When Y8Cu7MgO20 (yttrium copper magnesium oxide) in P1, No. 1 is calculated with r²SCAN+U, the average volume per atom is 13.1 Å3/atom.

When LaP (lanthanum phosphide) in P63/mmc, No. 194 is calculated with AMSET without the carriers' screening of phonons (r²SCAN's bands fitted to HSE06's, with spin-orbit coupling), the μn at 900 K from AMSET is 37 cm²/Vs, the maximum n-type power factor at 900 K (AMSET) is 19.0 μW/(cm K²), the Seebeck coefficient calculated with AMSET at 900 K and an electron concentration of 10¹⁹ cm⁻³ is -143 μV/K, the peak n-type ZT at 900 K with an assumed lattice thermal conductivity is 0.67, the AMSET electron mobility along the second-best axis at 900 K is 49 cm²/Vs and the electron POP scattering rate at 900 K (undoped crystal) is 130.0 per ps.

When ordered TbGe0.5Si0.5H in Amm2, No. 38 is calculated with DFT (PBEsol), the bulk modulus B0 is 94 GPa.

When the (001) AgGeAsSe3 surface in Cc, No. 9 is calculated with r2SCAN meta-GGA (remark: may be polar), the surface energy per unit area is 0.21 J/m^2.

When Ca6CSb2O in Fm-3m, No. 225 is calculated with r2SCAN meta-GGA, the net magnetization is 0.00 μB/atom.

We ran r2SCAN meta-GGA on Al2SnO5 (aluminum tin oxide) in P2/m, No. 10 (temperature: 300, grain: 20) and found that its κL,c(300 K) from DFT (r2SCAN) + phonon BTE is 16.47 W m⁻¹ K⁻¹.

When AcAs (actinium arsenide) in Fm-3m, No. 225 is calculated with HSEsol, the average volume per atom is 32.4 Å3/atom.

We ran the Boltzmann equation for a metal (on r²SCAN's electron-phonon coupling, with PBEsol's spin-orbit correction) on Ta2W3Sb2 (tantalum tungsten antimonide) in I4/mmm, No. 139 (spin-orbit: if heavy) and found that its phonon-limited electrical resistivity at room temperature (r2SCAN, including any spin-orbit correction) is 52.29 μΩ cm, its electron-phonon resistivity at room temperature along the direction of highest conductivity is 37.94 μΩ cm, its ρ_max/ρ_min over crystal directions is 5.66, its r2SCAN electron mean free path at room temperature, including any spin-orbit correction is 5.6 nm, its electron transport relaxation time τtr at room temperature (Drude model, r2SCAN, incl. any SOC correction) is 13.5 fs and its r2SCAN square-wire resistivity ρ (w = 8 nm, T = 300 K, any SOC correction included) is 52.1 μΩ cm.

When SrBeSi (strontium beryllium silicide) in P63/mmc, No. 194 is calculated with r2SCAN meta-GGA, the minimum Grüneisen parameter of zone-center modes above 50 cm⁻¹ is 0.46, the Grüneisen parameter γ of the highest Γ-point mode is 1.49, the frequency shift per unit pressure of the highest Gamma-point phonon is 10.80 cm⁻¹ per GPa, the highest zone-centre vibrational wavenumber excluding the longitudinal-optical (LO) shift is 428 1/cm, the pressure coefficient of the highest-frequency Raman mode is 10.80 cm⁻¹ per GPa and the hydrostatic bulk modulus is 59 GPa.

When V2O9Se2 in P21/c, No. 14 is calculated with DD-RSH-CAM with spin-orbit coupling, the calculated band-gap energy is 4.51 eV.

When Ba3Gd2Te2O12 in Pn-3m (temperature: 300) is calculated with Boltzmann equation in PET-OMat, on a structure that the potential relaxed and DFT didn't, the off-diagonal fraction κOD/κL at room temperature (phonon Boltzmann transport, MLFF) is 15.22 %, the 4ph share of the total scattering rate of heat-carrying phonons at room temperature (phonon BTE with an ML potential) is 9.2 %, the MLIP-BTE mean free path Λ50 at 50% thermal conductivity accumulation at room temperature is 18.9 nm, the a-axis lattice thermal conductivity at room temperature (BTE, machine-learned potential) is 2.61 W m⁻¹ K⁻¹, the lattice contribution to the thermal conductivity along b at room temperature (Boltzmann transport, ML interatomic potential) is 2.61 W m⁻¹ K⁻¹ and the lattice thermal conductivity along the c axis at room temperature (BTE, MLIP) is 2.61 W m⁻¹ K⁻¹.

When LiIn2PTe2 in I-4m2 is calculated with r²SCAN+rVV10, the bulk modulus B0 is 38 GPa.

When Co3FeW2Ti2CaNaAs6 in Pm, No. 6 is calculated with HSE06 hybrid DFT, the calculated band-gap energy is 0.92 eV.

We ran HSE06 hybrid DFT on K2Sn6Si2B19N19(PF6)F21 in P3 and found that its heat of formation is -1.99 eV/atom.

We ran r²SCAN+rVV10 on ScTa2S6 (scandium tantalum sulfide) in C2/m, No. 12 and found that its plasma frequency ωp along a is 2.07 eV, its plasma frequency along the b axis is 4.15 eV, its c-axis plasma energy ħω_p is 1.62 eV and its plasma frequency maximized over polarization directions is 4.15 eV.

We ran r2SCAN meta-GGA on Mg2SbN in Cmcm, No. 63 and found that its degree of current spin polarization (negative when minority-spin dominated) is 0.00 %, its smallest unscreened plasma frequency for any polarisation direction is 1.32 eV, its plasma frequency maximized over polarization directions is 7.52 eV, its ρλ product is 17.6 10⁻¹⁶ Ω m², its (ρλ)_min (best transport axis) is 10.3 10⁻¹⁶ Ω m² and its resistivity scaling figure of merit ρ0 × λ (worst axis) is 104.6 10⁻¹⁶ Ω m².